RPBE gives N diffusion along the Σ3(111)[1-10] symmetric tilt GB in bcc W (remark: the same calculation in r2SCAN missed its lab check) an energy of the substitutional N above the most stable state of N there of 1.71 eV and an energy of the interstitial N above the most stable state of N there of 0.00 eV. DFT (r2SCAN) predicts that N diffusion along the coincidence interface of Ru(0001) with N-terminated TiN(111) (domain-matched at 16:13 surface unit cells, 13.9° twist, TiN carrying strains of 0.3% and 0.3%) (remark: this method missed its lab check; an idealized interface) has an energy of the substitutional N above the most stable state of N there of 0.14 eV. DFT (r2SCAN) predicts that intragranular diffusion of N in bulk Ru (remark: this method missed its lab check) has an energy of the substitutional N above the most stable state of N there of 1.59 eV and an energy of the interstitial N above the most stable state of N there of 0.00 eV.